First-principles data

## amorphous Ga-Zn oxide (Ga:Zn = 1:1), 12 O atoms (those within 4 Å of the defect) at interstitial H (charge -1; as H on metal; nearest metals Ga at 1.6 Å, Zn at 2.2 Å, Ga at 2.5 Å, Zn at 2.9 Å and Zn at 3.0 Å)
r2SCAN results
remark: not checked against measurements; a learned potential made the glass; usually not the lowest form at this charge; without the cell's charged background, about 0.2 eV higher per unit of positive charge
mean initial-state O 1s binding-energy shift (relative to the same atoms without the defect): -0.15 eV

## Ga$_{2}$O$_{3}$ in the amorphous state, nearest metal to an H on metal at an O vacancy holding two H (charge +2)
HSE06 ΔSCF on r2SCAN geometries results
remark: not checked against measurements; a learned potential made the glass
scatter (1σ) of the core-level Ga 2p binding-energy shift (over 8 sites where that is Ga): 0.36 eV

## reaction Al(N(CH3)2)(C2H5)* → Al(N(CH3)2)* + C2H5* on Al-terminated D023-ZrAl3(110)
harmonic transition-state theory on r2SCAN+rVV10//rev-vdW-DF2 results
remark: the same calculation in rev-vdW-DF2 missed its lab check on barriers
log10 of the forward rate constant in s⁻¹ (200 °C): 4.6
log10 of the forward rate constant in s⁻¹ (300 °C): 6.0
log10 of the forward rate constant in s⁻¹ (400 °C): 7.0
log10 of the backward rate constant in s⁻¹ (300 °C, per site at unit coverages): 11.3

## bismuth-doped TiO$_{2}$ anatase with interstitial hydrogen (1 Bi in place of Ti and 1 H_int in 16 formula units), cell relaxed to zero stress, most favorable configuration found, in space group Pm
DD-PBE0 on r2SCAN+rVV10 geometries results
remark: not checked against measurements
theoretical band gap: 2.49 eV

## amorphous InZnO_x (In/Zn = 1/2), O atom (bonded to 3 In and 1 Zn at 2.01 to 2.23 Å), melt-quench model no. 5, without defects
r2SCAN with semicore states results
remark: such values missed their lab check; a learned potential made the glass
quadrupole coupling C_Q of ¹⁷O: 2.14 MHz

## Al dopant on the Hf site at the 180° (010) domain wall in orthorhombic Pca2_1 HfO$_{2}$, tetragonal pattern preserved, polar layers aligned, ε = -2% biaxial ⊥ polar axis, q = -1, site (0, 0, 0) in the non-polar parent cell, 52 Å² of wall per defect
PBEsol on r2SCAN+rVV10 geometries results
remark: not checked against measurements; uncorrected for its images' field, which can attract the wall
size of its energy difference between the two domains: 0.000 eV

## diamond cubic Si in Fd-3m, S on Si's site next to Te on Si's site, in its lowest form at each charge
HSE06 results
transition level above valence band (+1/0): 1.07 eV
pressure coefficient of the transition level's height above the valence band (+1/0): -12 meV/GPa
pressure coefficient of the transition level's depth below the conduction band (+1/0): -6 meV/GPa

## splitting of the Ti–N bond of Ti(OH)$_{3}$-NHTi(OH)$_{3}$ (a molecular model of the oxidised surface of titanium nitride) on reaction with HF in water, 3 extra explicit H2O, [etchant] = 1 M, incoming ligand coordinates to the metal first
ωB97M-V/C-PCM//B3LYP-D4 results
remark: this method missed its lab check; rough, as its top isn't a saddle; the metal has fewer neighbors than in many solids, so may react far more easily than its film; the metal may hold too few waters; ωB97M-V's barriers on metals are below measured ones; forms with a further bridge, which can be much lower, were left out
Gibbs energy barrier at 25 °C (largest rise from the reactants or any minimum reached first): 23.3 kJ/mol
log10 of the Eyring rate per bond in s⁻¹ (25 °C, 1 mol/L of etchant): 8.7

## zircon-type ZrSiO$_{4}$, aluminum at the silicon position complexed with phosphorus at the silicon position, charge +1, spin 1/2, about Cs symmetry, nucleus: Si with 4 O at 1.63 Å, 3.32 Å from the atom with the most spin
HSE06 results
remark: the isotropic part lacks core polarization
principal ²⁹Si hyperfine value (smallest in size): 0.79 MHz
principal ²⁹Si hyperfine value (middle in size): 1.66 MHz
principal ²⁹Si hyperfine value (largest in size): 1.86 MHz

## Rh in bcc Mo at the Σ = 3 symmetric tilt boundary, GB plane (112), rotation axis [1$\bar{1}$0], one segregated atom for every 0.73 nm² of boundary
r2SCAN results
remark: not checked against measurements
free-surface segregation energy from a substitutional site in bulk Mo (negative if bound) (solute at its most stable site on either fracture surface): -1.09 eV

## O-deficient site (V_O) with added N close to the a-HfO$_{2}$/a-InGaZn$_{4}$O$_{7}$ interface, 2.7 Å into the a-InGaZn$_{4}$O$_{7}$ from interface 1
HISS results
remark: one site in one model; includes a wider rearrangement of the stack; a lower state of another sort isn't counted; a lower structure may be missing; the passivant doesn't stay bonded at the defect; an unsure charge correction; its depth differs with its charge; not checked against measurements
binding energy (positive if bound) relative to a free N atom (Fermi level at the VBM of amorphous InGaZn4O7): 10.48 eV
binding energy (positive if bound) relative to a free N atom (Fermi level at mid-gap of amorphous InGaZn4O7): 5.38 eV

## Hf-doped rocksalt ZnO with Hf on 4.17% of cation sites and charge-compensating cation vacancies on 4.17%, zero pressure, one Zn$_{44}$Hf$_{2}$O$_{48}$ SQS
r2SCAN results
remark: the same calculation in r2SCAN+rVV10 missed its lab check
energy relative to the wurtzite phase: 121.6 meV per formula unit

## the aqueous cleavage of the B-O bond of B(OH)2-OSi(OH)3 (a cluster model of borosilicate glass) by F⁻, 6 further explicit waters, etchant at 1 mol/L, associative path
ωB97M-V/C-PCM//B3LYP-D4 results
remark: this method missed its lab check; the change with temperature is unreliable
log10 of the Eyring rate per bond in s⁻¹ (80 °C, 1 mol/L of etchant): 4.4

## amorphous GaZnO_x (Ga/Zn = 5/1), Ga atom (bonded to 4 O at 1.81 to 1.93 Å), melt-quench model no. 3, without defects
LAK on r2SCAN geometries results
remark: such values missed their lab check; a learned potential made the glass; the sign means little, as η is near 1
quadrupole coupling C_Q of ⁷¹Ga: 20.4 MHz

## amorphous In2O3, O atom (bonded to 4 In; 2.92 Å from the defect) at an O vacancy (charge +2; the missing O was bonded to 4 In; nearest metals In at 2.5 Å, In at 2.5 Å, In at 2.5 Å, In at 2.7 Å and In at 3.5 Å)
r2SCAN results
remark: not checked against measurements; a learned potential made the glass; without the cell's charged background, about 0.2 eV higher per unit of positive charge; with the core hole its sign may differ
initial-state O 1s binding-energy shift (relative to its element's mean in the defect-free film): 0.53 eV
initial-state O 1s binding-energy shift (relative to the same atom without the defect): 0.27 eV

## amorphous Si$_{2}$N$_{2}$O surface carrying 1.7 NH$_{2}$, 3.4 OH and 3.4 NH per nm², with 3.4 HCl per nm² adsorbed, in-plane supercell area: 1.18 nm2
r2SCAN+rVV10 results
remark: a rebuilt layer, which a real surface needn't reach; one patch of a glass that a learned potential made; the starting surface has a lower form
mean Bader charge (added H bonded to 1 N): 0.48 e
mean H-N bond length (added H bonded to 1 N): 1.044 Å